| Crystal | Space group | Case | Functional | Remark | Result | experimental value |
|---|---|---|---|---|---|---|
| CsPbAs | R3m | (010) surface, 19.6 Å film | SG4 | - | ionization energy 2.61 eV | - |
| Ag5CuAu2 | Pmm2 | - | LDA | - | density of states within about 0.4 eV of the Fermi level 0.275 states/eV per atom | - |
| V3NiPt | Cmcm | - | PET-OMat-S (machine-learned potential) | - | bulk modulus 207 GPa | - |
| ScHfTaO6 | No. 102 | (100) slab, film thickness 7.2 Å | LDA | doubtful: it includes the strain energy of another functional's geometry | surface energy 1.56 J/m2 | - |
| AgInSn2 | No. 123 | (110) slab, film thickness 9.3 Å | PBEsol | - | surface energy 0.47 J/m2 | - |
| InAlP2 | No. 8 | - | PBEsol | - | highest zone-centre vibration of the computed cell 422.1 cm⁻¹ | - |
| TaPd2 | No. 71 | - | r²SCAN+D3(BJ)-ATM | - | density of states within about 0.4 eV of the Fermi level 0.554 states/eV per atom | - |
| CaLa2Ni2 | No. 65 | (110) slab, film thickness 12.1 Å | vdW-DF-cx | doubtful: it includes the strain energy of another functional's geometry | surface energy 1.04 J/m2 | - |
| Mn2Cr3GaS8 | No. 166 | - | PBEsol+DMFT | - | largest lasting moment of a d shell in the paramagnet 4.646 μB; largest instantaneous moment of a d shell 4.686 μB | - |
| BaSrAg2Zn2 | P-3m1 | neutral Ag vacancy, 24-atom cell | HSE12s | - | density of states within about 0.4 eV of the Fermi level 0.606 states/eV per atom | - |
| Au5Cu | - | (010) film, about 8 Å thick ({11-20} on the underlying hexagonal axes), with Ag for the outermost Au | vdW-DF-cx | - | work function 4.16 eV | - |
| Ag15In4Bi | P4/mmm | - | r²SCAN+SOC | doubtful | density of states within about 0.4 eV of the Fermi level 0.304 states/eV per atom | - |
| Ca4ZnO5 | No. 79 | - | HSE06 | - | lattice constant a 7.390 Å; lattice constant c 4.784 Å; density 3.886 g/cm³; mean distance to the nearest neighbour 2.241 Å; shortest distance between two atoms 2.050 Å | - |
| LaCuIrGe2 | No. 119 | (100) slab, film thickness 8.3 Å | HSE06 | doubtful: it includes the strain energy of another functional's geometry | surface energy 1.17 J/m2 | - |
| Na2In2SiS6 | No. 9 | neutral indium-on-sodium antisite defect (In_Na) (5-fold site), 44-atom supercell | HISS | - | theoretical widest gap near the Fermi level 2.619 eV; theoretical gap between filled and empty levels 2.619 eV | undoped Na2In2SiS6 (monoclinic, Cc): band gap 3.27 eV |
| VNICl3 | - | sheet | r²SCAN | - | electron affinity 5.51 eV | - |
| Y2CuSe | No. 166 | - | r²SCAN+SOC | - | density of states within about 0.4 eV of the Fermi level 0.696 states/eV per atom | - |
| NaSiGe5 | No. 36 | - | PBEsol | - | formation energy 0.00 eV/atom | - |
| TaVMo2O11 | R3m | sheet, 2 layers | HSE06+D3 | doubtful | ionization energy 9.91 eV | - |
| RuNiAl12 | No. 38 | neutral nickel self-interstitial (Ni_i), 28-atom supercell | PBEsol | - | density of states within about 0.4 eV of the Fermi level 0.387 states/eV per atom | - |
| Rh2Pt9Au | P4/mmm | neutral Au-on-Pt antisite (site 3 of 4), 24-atom cell, from the pure elements | r²SCAN-L | doubtful: it includes the strain energy of another functional's geometry | formation energy 0.46 eV | - |
| Co2Sn3 | No. 194 | (0001) slab, film thickness 18.9 Å | r²SCAN | - | density of states within about 0.2 eV of the Fermi level 0.664 states/eV per atom | - |
| Ti3V2C5 | No. 12 | (010) slab, film thickness 4.2 Å | r²SCAN | - | theoretical band gap 0.00 eV | - |
| Sc5Co4Ga | No. 123 | (110) slab, film thickness 8.8 Å | r²SCAN | doubtful: it includes the strain energy of another functional's geometry | surface energy 1.79 J/m2 | - |
| TaCo8 | I4/mmm | (101) surface, 9.6 Å film | LDA | doubtful: it includes the strain energy of another functional's geometry | surface energy 3.50 J/m2 | - |
| Mg3Ru2Ga3 | No. 189 | - | r²SCAN+rVV10 | - | density of states within about 0.4 eV of the Fermi level 0.455 states/eV per atom | - |
| LiBaP | P-6m2 | La substituting for Ba, 1 in 8 | r²SCAN+rVV10 | - | substitution energy 0.21 eV | - |
| BaCaO2 | No. 123 | - | LDA | - | volume 17.1 Å³/atom | - |
| ZrTi2GeO8 | No. 35 | (010) slab, film thickness 9.9 Å | HISS | - | ionization energy 8.73 eV | - |
| Co2PdNi2 | No. 139 | (110) slab, film thickness 7.2 Å | HSE06 | doubtful: the cells may be in different spin or electronic states, so their differences needn't come from the stated change | work function 4.53 eV | - |
| ZrPd6Si4 | No. 187 | indium substitutional on palladium (In_Pd) (4-fold site), 1 of 18 replaced | r²SCAN | - | density of states within about 0.4 eV of the Fermi level 0.354 states/eV per atom | - |
| AgHg2InTe4 | No. 121 | lithium substitutional on mercury (Li_Hg), 1 of 8 replaced | r²SCAN | - | lattice constant a 6.534 Å; lattice constant c 12.88 Å; mean distance from the doped site to its 4 nearest neighbours 2.735 Å; change in volume per atom -1.439 % | - |